r²SCAN predicts that B at the Σ13(431)[1̄11] symmetric tilt GB in bcc Mo (0.99 solutes per nm² of boundary) (remark: this method missed its lab check) has a segregation energy at the most favorable segregation site, referenced to the lowest-energy bulk Mo site (negative means segregation is favorable) of -2.60 eV.